Computed values

Within PET-OMat-S (machine-learned potential), a free-standing 2D crystal of Nb3SnSe2S6 (remark: doubtful: the cell and its end members may not have kept one structure) is found to have an energy of mixing from Nb3SnS8 and Nb3SnSe8 as such sheets of -5.027 meV/atom.